Calculated properties

Crystal, Symmetry, Case, Theory, Average displacement of first-nearest-neighbor atoms away from the defect site [Å], Largest displacement of a host atom [Å]
GeSi3C, No. 166, "neutral Si-on-C antisite defect (SiC), 40-atom cell", DFT (r2SCAN), 0.287, 0.287
Ba2Pt3, No. 15, "neutral vacant Pt site (VPt) (site 2 of 2), 30-atom cell", DFT (r2SCAN), 0.039, 0.141
SrZrPd2, No. 123, "neutral vacant Zr site (VZr), 32-atom cell", DFT (r2SCAN), 0.177, 0.496
In8Se7S, P3m1, "neutral S-on-Se antisite (site 7 of 7), 48-atom cell", r²SCAN+D3(BJ), -0.051, 0.052
RuCu3S4, No. 121, "neutral Cu-on-Ru antisite defect (CuRu), 32-atom cell", DFT (r2SCAN), 0.013, 0.074
TiNbWAl, No. 216, "neutral Ti-on-W antisite defect (TiW), 32-atom cell", DFT (r2SCAN), 0.025, 0.030
La4IrPdTe2, No. 10, "neutral vacant La site (VLa) (next to 1 Ir, 2 Pd and 3 Te), 32-atom cell", DFT (r2SCAN), -0.077, 0.228
Ta3W2N5, No. 38, "neutral vacant N site (VN) (site 3 of 5), 50-atom cell", DFT (r2SCAN), -0.012, 0.039
Nb3Cr, No. 225, "neutral vacant Nb site (VNb) (next to 4 Cr and 4 Nb), 32-atom cell", DFT (r2SCAN), -0.131, 0.292
TaWMo4Al2, R-3m, "neutral Al vacancy, 32-atom cell", DFT (r2SCAN), -0.403, 0.726
Ag7Cu, No. 139, "neutral vacant Cu site (VCu), 32-atom cell", DFT (r2SCAN), -0.001, 0.015
Ru5Si3, No. 193, "neutral vacant Si site (VSi), 32-atom cell", DFT (r2SCAN), -0.020, 0.118
Hf2Zr4CN5, Pmmm, "neutral C-on-N antisite (site 2 of 3), 48-atom cell", DFT (r2SCAN), -0.016, 0.025
Y2PdGa, Fm-3m, "neutral Pd vacancy, 32-atom cell", DFT (r2SCAN), 0.000, 0.051
ordered Si0.5Ge0.125Sn0.375, No. 146, "neutral vacant Si site (VSi) (next to 1 Ge and 3 Sn), 32-atom cell", DFT (r2SCAN), -0.485, 0.602
Li2TaNbO6, No. 25, "neutral vacant O site (VO) (next to 2 Li and 2 Nb), 40-atom cell", DFT (r2SCAN), 0.672, 1.413
In5Ga2AsSb6, No. 8, "neutral vacant Sb site (VSb) (site 1 of 6), 42-atom cell", DFT (r2SCAN), -0.388, 0.602
Ti2AlO, P63/mmc, "neutral O vacancy, 32-atom cell", DFT (r2SCAN), -0.026, 0.055
Ga2AlSb3, No. 8, "neutral vacant Sb site (VSb) (next to 2 Al and 2 Ga), 36-atom cell", DFT (r2SCAN), -0.291, 0.675
YbCoIn5, No. 123, "neutral vacant Co site (VCo), 28-atom cell", DFT (r2SCAN), -0.009, 0.012
Ti2Zr2MoC5, No. 160, "neutral vacant C site (VC) (site 3 of 5), 40-atom cell", DFT (r2SCAN), 0.083, 0.136
CsAgCl2, P4/nmm, "neutral Cs vacancy, 32-atom cell", DFT (r2SCAN), 0.052, 0.192
ordered In0.5Ga0.5N, No. 160, "neutral In-on-Ga antisite defect (InGa), 28-atom cell", DFT (r2SCAN), 0.162, 0.162
RuIrCo, No. 107, "neutral vacant Co site (VCo), 27-atom cell", DFT (PBEsol), 0.018, 0.041